Simulation summary

Formula	Case	Theory	Result
gaseous TiFCl	name: chlorofluorotitanium	ωB97X-D3(BJ)	Ti-F internuclear distance 1.810 Å; Ti-Cl internuclear distance 2.244 Å; Cl–Ti–F angle 146 degrees
gaseous Si(NMe2)3(SH)	-	PBE0-D3(BJ)	molecular dipole moment 1.84 D; HOMO energy, E_HOMO -6.22 eV; theoretical HOMO-LUMO separation 5.92 eV; zero-point vibrational energy 680.5 kJ mol⁻¹; standard absolute molar entropy, 298 K 535 J/(mol K); harmonic frequency of the strongest IR band 2984 cm-1
seventh transition state in the aqueous cleavage of the Si-N bond of Si(NH2)2F-NHSiH3 (a cluster model of silicon nitride) by water (helped by NH4⁺)	3 further explicit waters, etchant at 1 mol/L, associative path; at this point: Si-N breaks	ωB97M-V/SMD//B3LYP-D4	Wiberg bond index (WBI) for the Si-N bond to the departing group 0.13; intrinsic atomic orbital (IAO) charge on the Si center 1.87 e; net atomic charge of the leaving N from IAO population analysis -1.00 e
gaseous Al(CF3)Cl	name: chloro(trifluoromethyl)aluminium	ωB97M-V//ωB97X-D3(BJ)	rms radius of the added electron's orbital at the anion equilibrium geometry 2.0 Å